DFT results

compound & space group & functional & remark & result \\
\hline
tetragonal HfZrCSi & P4/mmm & GGA-PBE & without LO-TO splitting & maximum zone-center phonon frequency (no LO-TO splitting) 462 cm^-1 \\
trigonal WTaN2 & P3m1 & GGA-PBE & - & density of states within about 0.2 eV of the Fermi energy 0.753 states/eV per atom; average Fermi velocity 2.733 10⁵ m/s \\